DFT-r2SCAN run on SnWS₃Se (space group P3m1) finished: mean density of states in a window of roughly ±0.2 eV centred on E_F = 0.198 states/eV per atom